Computed values

[ωB97X-D3(BJ)] gaseous HfCl3(OAc)⁺, doublet, cation of: (acetato)trichlorohafnium: largest chlorine–hafnium–oxygen bond angle = 134 °, angle O-Hf-O = 63 °